Calculated properties

| compound | symmetry | case | functional | result | experiment |
|---|---|---|---|---|---|
| CsLa3O4F2 | P-3m1 | - | hybrid DFT (HSE06) | calculated smallest direct band-gap energy E$_g$,dir 4.53 eV | - |
| GeH$_3$Cl | Cmc2$_1$, no. 36 | - | r2SCAN+D4 | atomic volume 16.1 Å^3/atom | - |
| Cr$_5$Te$_8$ | P2/m, no. 10 | - | DFT (r2SCAN) | atomic volume 26.6 Å^3/atom | - |
| TiTaTe4 | P2/m | - | r2SCAN+rVV10 | crystallographic density D$_x$ 7.31 g/cc; energy above the lowest-energy combination of other phases 24 meV per atom; cohesive energy E$_c$ 4.48 eV/atom; Fermi-level density of states 0.53 per eV per atom | - |
| FeO(OH) | I41md | - | DFT (r2SCAN) | E$_f$ -1.34 eV/atom | FeO(OH) (goethite (α), Pnma): formation enthalpy = -1.449 eV/atom (298 K) |
| Ta$_3$Co$_3$C | Fd$\bar{3}$m, no. 227 | - | DFT (r2SCAN) | atomic volume 12.9 Å^3/atom | - |
| MnCoSi$_2$ | P2$_1$, no. 4 | - | DFT (r2SCAN) | maximum magnetic moment on an individual atom 1.79 μ_B; magnetisation μ$_{0M}$ 0.54 T; unsigned degree of spin polarisation at E$_F$ 68 %; min(E$_{non}$-FM) − E$_{FM}$ 17 meV per magnetic atom | - |
| NaFe$_{11}$O$_{16}$ | P2/m, no. 10 | - | r2SCAN+U | E$_f$ -1.68 eV/atom | - |
| rutile MoO$_2$ | - | - | r2SCAN+U | maximum spin polarization of the current over all directions 0.0 %; maximal altermagnetic spin-splitting energy 0.00 eV; average altermagnetic spin splitting 0.000 eV; E(lowest non-altermagnetic order) − E(lowest altermagnetic order) -179.2 meV per magnetic atom | - |
| ordered Ba$_{0.5}$Sr$_{0.5}$HfO$_3$ | Imm2, no. 44 | - | hybrid DFT (HSE06) | calculated bandgap 5.50 eV | - |
| HoSeF | Pnma, no. 62 | - | r2SCAN+rVV10 | atomic volume 20.7 Å^3/atom | - |
| BaTaO2(OH)3 | P1 | - | r2SCAN+rVV10 | E$_f$ -2.29 eV/atom | - |
| Zr$_3$Pt$_3$As$_4$ | I$\bar{4}$3d, no. 220 | - | r2SCAN+rVV10 | crystallographic density D$_x$ 10.47 g/cc; energy above the lowest-energy combination of other phases 89 meV per atom; cohesive energy E$_c$ 5.86 eV/atom | - |
| Sc$_2$CF$_2$ | P$\bar{3}$m1, no. 164 | - | r2SCAN+rVV10 | crystallographic density D$_x$ 3.82 g/cc; energy above the lowest-energy combination of other phases -72 meV per atom; cohesive energy E$_c$ 6.31 eV/atom | - |
| GeIrS | P2$_1$/c, no. 14 | - | DFT (r2SCAN) | atomic volume 16.6 Å^3/atom | - |
| CdInS$_2$Cl | Pmmn, no. 59 | without spin polarization | rev-vdW-DF2 | crystallographic density D$_x$ 4.67 g/cc | - |